{"formula": "Hf2ZrAl2", "sg": "P4/mbm", "xc": "r²SCAN", "partial DOS of Hf 5d states at EF per eV and Hf atom": 1.09, "partial DOS of Zr 4d states at EF per eV and Zr atom": 1.53, "partial DOS of Al 3p states at EF per eV and Al atom": 0.20}
{"formula": "ordered CuSe₀.₅S₁.₅", "sg": "No. 6", "xc": "r²SCAN", "copper 3d occupation number per atom": 9.6, "occupied Cu 3d band center relative to the Fermi level [eV]": -2.77, "selenium 4p occupation number per atom": 4.3, "occupied Se 4p band center relative to the Fermi level [eV]": -4.15, "sulfur 3p occupation number per atom": 4.5, "occupied S 3p band center relative to the Fermi level [eV]": -4.40}
{"formula": "intermetallic La₂PtCu₃Al₄", "sg": "No. 115", "xc": "r²SCAN", "ε″ (interband, 0.5 eV)": 85, "ε″ (interband, 0.75 eV)": 46, "ε″ (interband, 1 eV)": 29, "ε″ (interband, 1.25 eV)": 23, "ε″ (interband, 1.5 eV)": 19, "ε″ (interband, 2 eV)": 13}
{"formula": "intermetallic LaRhCuAl₂", "sg": "No. 129", "xc": "r²SCAN", "ε″ (interband, 0.5 eV)": 84, "ε″ (interband, 0.75 eV)": 43, "ε″ (interband, 1 eV)": 38, "ε″ (interband, 1.25 eV)": 30, "ε″ (interband, 1.5 eV)": 23, "ε″ (interband, 2 eV)": 19}